A two-dimensional crystal of ordered Mo$_{0.5}$W$_{0.5}$Te$_2$ was studied in PET-OMat-S (machine-learned potential), where its energy of mixing from MoTe2 and WTe2 as such sheets equals -1.101 meV/atom.